Simulation summary

According to r2SCAN, Ac2Ta2O7Cl2 (space group C2/m) has an E_f of -3.31 eV per atom. According to r2SCAN, Sr2Rh4SnGe3 (space group P-4m2) has an E_f of -0.73 eV per atom. At the r2SCAN level, Sr2Pt8P (space group Amm2) shows an E_f of -0.79 eV per atom. At the r2SCAN+rVV10 level, C10H13N3O7 (space group P21) shows an E_f of -0.30 eV per atom. At the r2SCAN level, BaPtIn3 (space group I4mm) shows an E_f of -0.69 eV per atom. According to r2SCAN, GdCoC2 (space group Amm2) has an E_f of -0.33 eV per atom. According to r2SCAN+U+rVV10, Cs3InV2Cl9 (space group C2/m) has an E_f of -1.79 eV per atom. At the r2SCAN+U level, CsCe2Br7 (space group Pnma) shows an E_f of -2.24 eV per atom.